First-principles data

Tl2SbBi (P4/mmm, tetragonal) by r2SCAN+D3(BJ) -> D(E) averaged from about 0.2 eV below to about 0.2 eV above E_F 0.410 states/eV per atom
MgZn3O4 (Pmm2, orthorhombic), (001)-plane biaxial strain: -0.75% by SCAN -> volume per atom 11.7 Å³ per atom
MnWO4 (P2/c), spins ferromagnetic by PBEsol -> ΔH_f -2.01 eV atom⁻¹; vs measured: MnWO4 (monoclinic, P2/c): formation enthalpy = -1305 kJ/mol (298 K)
WIrO6 (P4/mmm, tetragonal), (100)-plane biaxial strain: +0.5% by LDA -> D(E) averaged from about 0.2 eV below to about 0.2 eV above E_F 0.406 states/eV per atom
Ba2LaTaO6 (Pmm2), at 2 GPa by PBEsol (remark: doubtful) -> harmonic average of the effective mass of holes over crystal directions 2.514 m0
Mg3ZnSi4N8 (P1, triclinic) by PBEsol -> ΔH_f -1.22 eV atom⁻¹
Li2MnTa3O8 (R3m, rhombohedral) by PBE -> volume per atom 11.7 Å³ per atom
CdMn2O4 (Fddd) by WC (remark: doubtful: it includes the strain energy of another functional's geometry) -> ΔH_f -1.69 eV atom⁻¹